Task: estimate the LDA result for L10 NiFe(110) [P4/mmm] (5.3 Å film).
Answer: net magnetic moment μ 1.7 μB/atom

Task: estimate the PBEsol result for Li₂FeCoO₄(010) [C2/m] (4.2 Å film).
Answer: net magnetic moment μ 0.7 μB/atom

Task: estimate the PBEsol result for CoAg2Cu [P4mm].
Answer: net magnetic moment μ 0.4 μB/atom

Task: estimate the LDA result for NaCrSSe(112̄0) [R3m] (3.7 Å film).
Answer: net magnetic moment μ 0.8 μB/atom

Q: What does PBE give for NiPt [R3̄m]?
A: The net magnetic moment μ is 0.5 μB/atom.
Experiment gives NiPt (disordered, Fm-3m) a saturation moment per atom of 0.25 μB (disordered, vibrating sample magnetometer).

Task: estimate the PBE result for the (110) surface of IrNi2Au [Pmmm] (8.7 Å film) (remark: doubtful).
Answer: net magnetic moment μ 0.4 μB/atom

Task: estimate the PBE result for CdMnTe₂(100) [Pmn2₁] (6.9 Å film) (remark: not the ground state).
Answer: net magnetic moment μ 1.2 μB/atom

Task: estimate the PBE result for Fe₂Co(110) [Cmme] (4.6 Å film).
Answer: net magnetic moment μ 2.4 μB/atom

Task: estimate the rev-vdW-DF2 result for a (110) slab of CoFe (about 8 Å thick).
Answer: net magnetic moment μ 2.2 μB/atom

Q: What does r2SCAN give for Ti2BiAlO6 [R3]?
A: The net magnetic moment μ is 0.2 μB/atom.

Task: estimate the PBE+D3(BJ) result for CdCl2-type nickelous iodide (remark: not the ground state).
Answer: net magnetic moment μ 0.7 μB/atom

Q: What does r2SCAN give for Fe2CoNi [Imm2]?
A: The net magnetic moment μ is 2.0 μB/atom.